DFT results

Within embedded-cluster CASCI(3,5) on r2SCAN orbitals, Cr³⁺-doped Rb2NaAlF6 at 2 GPa is found to have a ²E level of 1.967 eV, a ⁴T2 absorption of 1.805 eV and an emission energy of 1.484 eV.